DFT results

[PBEsol+U] SrVF6 in R-3m, no. 166, +1% equibiaxial strain in (11-20): maximum spin magnetic moment on a single atom = 0.971 Bohr magnetons
[optB88-vdW] MgCu2SiS2Se2 in Fmm2, no. 42: calculated bandgap energy = 1.09 eV